Calculated properties

Formula	Symmetry	Case	Functional	Remark	Result
monoclinic hafnium dioxide	No. 14	nearest-neighbor Zr_{Hf}–Ta_{Hf} pair, -1 charge state, S = 1, near-C1 symmetry	PBEsol on HSE06 geometries	-	integrated spin density summed over all Hf sites 0.29 electrons; integrated spin density summed over all O sites 0.60 electrons; integrated spin density summed over all Ta sites 1.01 electrons; integrated spin density summed over all Zr sites 0.10 electrons
a-SiO2 with an areal Si-CH3 density of 4.1 per nm²	-	one impact of a neutral 25 eV Xe atom, incident normal to the surface, aimed at a point 0.1 Å from the highest Si atom, on a line 1.28 Å from H 1.7 Å above the top and 1.40 Å from C 0.8 Å above the top, slab at 0 K, depths below the host's highest atom, with negative values above it	r²SCAN molecular dynamics	the total energy wasn't well conserved; one trajectory, not a mean; a learned potential made the glass	ΔPE at 479.1 fs 5.76 eV; ΔPE at 519.6 fs 5.25 eV